compound	symmetry	method	mean distance between the copper site and the 4 closest atoms [angstrom]
ScCuV2O7	C2	HSE	2.178